When BaCa4Te5 (C2/m) is calculated with r2SCAN+rVV10, the vibrational free energy (50 K) is 20 meV/atom, the vibrational free energy (100 K) is 14 meV/atom, the vibrational free energy (200 K) is -13 meV/atom, the vibrational free energy (298 K) is -51 meV/atom, the vibrational free energy (600 K) is -212 meV/atom and the vibrational free energy (1000 K) is -487 meV/atom.

When Ba<sub>6</sub>Rb<sub>2</sub>Sb<sub>5</sub>HO (#140) is calculated with r2SCAN+rVV10, the vibrational free energy (50 K) is 22 meV/atom, the vibrational free energy (100 K) is 14 meV/atom, the vibrational free energy (200 K) is -17 meV/atom, the vibrational free energy (298 K) is -59 meV/atom, the vibrational free energy (600 K) is -231 meV/atom and the vibrational free energy (1000 K) is -519 meV/atom.

When trigonal cesium lithium scandium iodide Cs2LiScI6 (P-3m1, No. 164) is calculated with r2SCAN+rVV10, the vibrational free energy (50 K) is 14 meV/atom, the vibrational free energy (100 K) is 3 meV/atom, the vibrational free energy (200 K) is -34 meV/atom, the vibrational free energy (298 K) is -82 meV/atom, the vibrational free energy (600 K) is -275 meV/atom and the vibrational free energy (1000 K) is -591 meV/atom.

We ran r²SCAN on Sn<sub>2</sub>Ru (#140) and found that its vibrational free energy (50 K) is 23 meV/atom, its vibrational free energy (100 K) is 17 meV/atom, its vibrational free energy (200 K) is -7 meV/atom, its vibrational free energy (298 K) is -42 meV/atom, its vibrational free energy (600 K) is -195 meV/atom and its vibrational free energy (1000 K) is -458 meV/atom.

When GaPdSc (#62) is calculated with r²SCAN, the vibrational free energy (50 K) is 28 meV/atom, the vibrational free energy (100 K) is 23 meV/atom, the vibrational free energy (200 K) is 2 meV/atom, the vibrational free energy (298 K) is -30 meV/atom, the vibrational free energy (600 K) is -172 meV/atom and the vibrational free energy (1000 K) is -419 meV/atom.

When TaO<sub>2</sub> (#61) is calculated with r²SCAN, the vibrational free energy (50 K) is 67 meV/atom, the vibrational free energy (100 K) is 66 meV/atom, the vibrational free energy (200 K) is 57 meV/atom, the vibrational free energy (298 K) is 41 meV/atom, the vibrational free energy (600 K) is -45 meV/atom and the vibrational free energy (1000 K) is -213 meV/atom.

When YSc3O6 (P21/m) is calculated with r²SCAN, the vibrational free energy (50 K) is 67 meV/atom, the vibrational free energy (100 K) is 66 meV/atom, the vibrational free energy (200 K) is 59 meV/atom, the vibrational free energy (298 K) is 46 meV/atom, the vibrational free energy (600 K) is -33 meV/atom and the vibrational free energy (1000 K) is -193 meV/atom.

We ran r2SCAN+rVV10 on monoclinic strontium zinc bismuth nitride Sr2ZnBiN (P2_1/m, No. 11) and found that its vibrational free energy (50 K) is 30 meV/atom, its vibrational free energy (100 K) is 25 meV/atom, its vibrational free energy (200 K) is 2 meV/atom, its vibrational free energy (298 K) is -32 meV/atom, its vibrational free energy (600 K) is -178 meV/atom and its vibrational free energy (1000 K) is -431 meV/atom.

We ran r²SCAN on Cu<sub>3</sub>TmBa<sub>2</sub>O<sub>6</sub> (#123) and found that its vibrational free energy (50 K) is 49 meV/atom, its vibrational free energy (100 K) is 46 meV/atom, its vibrational free energy (200 K) is 31 meV/atom, its vibrational free energy (298 K) is 8 meV/atom, its vibrational free energy (600 K) is -103 meV/atom and its vibrational free energy (1000 K) is -308 meV/atom.

When Al(OH)3 (P212121) is calculated with r²SCAN, the vibrational free energy (50 K) is 189 meV/atom, the vibrational free energy (100 K) is 188 meV/atom, the vibrational free energy (200 K) is 186 meV/atom, the vibrational free energy (298 K) is 179 meV/atom, the vibrational free energy (600 K) is 136 meV/atom and the vibrational free energy (1000 K) is 37 meV/atom.

We ran r2SCAN+U on MoBaSbO<sub>6</sub> (#149) and found that its vibrational free energy (50 K) is 65 meV/atom, its vibrational free energy (100 K) is 63 meV/atom, its vibrational free energy (200 K) is 52 meV/atom, its vibrational free energy (298 K) is 33 meV/atom, its vibrational free energy (600 K) is -60 meV/atom and its vibrational free energy (1000 K) is -239 meV/atom.

We ran r²SCAN on Cu2ZnGeTe2S2 (Fmm2) and found that its vibrational free energy (50 K) is 29 meV/atom, its vibrational free energy (100 K) is 24 meV/atom, its vibrational free energy (200 K) is 3 meV/atom, its vibrational free energy (298 K) is -29 meV/atom, its vibrational free energy (600 K) is -171 meV/atom and its vibrational free energy (1000 K) is -418 meV/atom.

When SrSn<sub>4</sub>P<sub>6</sub>O<sub>24</sub> (#148) is calculated with r²SCAN, the vibrational free energy (50 K) is 92 meV/atom, the vibrational free energy (100 K) is 91 meV/atom, the vibrational free energy (200 K) is 82 meV/atom, the vibrational free energy (298 K) is 68 meV/atom, the vibrational free energy (600 K) is -7 meV/atom and the vibrational free energy (1000 K) is -157 meV/atom.

When rhombohedral barium strontium rhodium oxide Ba3SrRhO6 (R-3c, No. 167) is calculated with r²SCAN, the vibrational free energy (50 K) is 46 meV/atom, the vibrational free energy (100 K) is 43 meV/atom, the vibrational free energy (200 K) is 29 meV/atom, the vibrational free energy (298 K) is 6 meV/atom, the vibrational free energy (600 K) is -105 meV/atom and the vibrational free energy (1000 K) is -310 meV/atom.

When V<sub>2</sub>CaO<sub>6</sub> (#15) is calculated with r²SCAN, the vibrational free energy (50 K) is 74 meV/atom, the vibrational free energy (100 K) is 71 meV/atom, the vibrational free energy (200 K) is 60 meV/atom, the vibrational free energy (298 K) is 42 meV/atom, the vibrational free energy (600 K) is -48 meV/atom and the vibrational free energy (1000 K) is -221 meV/atom.

When Mn<sub>2</sub>PO<sub>4</sub>Cl (#33) is calculated with r2SCAN+U, the vibrational free energy (50 K) is 73 meV/atom, the vibrational free energy (100 K) is 71 meV/atom, the vibrational free energy (200 K) is 59 meV/atom, the vibrational free energy (298 K) is 41 meV/atom, the vibrational free energy (600 K) is -52 meV/atom and the vibrational free energy (1000 K) is -228 meV/atom.